Zr4VCN4 in I4mm, (110) surface, 9.0 Å film | r²SCAN+rVV10 | net spin moment: 0.21 μ_B/atom
(101̄0) MgFe₂ surface in P6₃/mmc, 12.4 Å thick film | HSE12 | net spin moment: 1.84 μ_B/atom
(101̄0) VAl₅ surface in P6₃22, 4.2 Å thick film | r²SCAN | net spin moment: 0.45 μ_B/atom
(110) rock-salt NdN surface, 8.8 Å thick film | PBEsol | net spin moment: 1.50 μ_B/atom
Co₃NiCu₆ in C2 | PBEsol | net spin moment: 0.49 μ_B/atom
(110) Rh₂NiAl surface in Fm3̄m, 10.4 Å thick film | LDA | net spin moment: 0.33 μ_B/atom
MgGdAg in P-62m, (10-10) surface, 13.2 Å film | r²SCAN (remark: not the ground state) | net spin moment: 2.75 μ_B/atom
Cs₃RbIr₂Cl₂Br₁₀ in Pmm2 | r²SCAN | net spin moment: 0.11 μ_B/atom